Computed values

rhombohedral LaW17C18 (R3m) by rSCAN => DOS near EF (about ±0.4 eV) 0.285 states/eV per atom
(100)-oriented tetragonal Hf2TiCrN4 surface (I-4m2), 6.6 Å slab by WC => net magnetic moment μ 0.40 μ_B/atom
(11-20)-oriented trigonal MgCd2Se3 surface (P-3m1), 7.9 Å slab by HSE06 => avg. NN distance rNN 2.609 angstrom, vertical distance between the film's topmost and bottommost nuclei 6.354 angstrom, shortest interatomic distance d_min 2.535 angstrom
orthorhombic Sc5AsSe4 (Immm), neutral Sc-site vacancy (site 2 of 3), 30 atoms/cell by LDA => DOS near EF (about ±0.4 eV) 0.507 states/eV per atom